Simulation summary

compound, symmetry, theory, states at the Fermi level [per eV per atom]
Cu4BaSi2, No. 140, r²SCAN, 0.38